Computed values

DFT (PBEsol) predicts that ScYAlN$_{3}$ (11$\bar{2}$0) (P3m1) (film 9.5 angstroms in thickness) has a conduction band minimum below the vacuum level of 2.31 eV.

HSE06@PBE gives InAl$_{2}$P$_{3}$ (1 0 0) (Imm2) (film 8.0 angstroms in thickness) a conduction band minimum below the vacuum level of 3.84 eV.

WC gives a two-dimensional (2D) nanosheet of SnPb$_{3}$S$_{2}$Se$_{2}$ (remark: doubtful) a conduction band minimum below the vacuum level of 3.25 eV.

PBEsol+D3(BJ) predicts that strontium nitride iodide (11$\bar{2}$0) (R$\bar{3}$m) (film 7.9 angstroms in thickness) has a conduction band minimum below the vacuum level of 1.17 eV.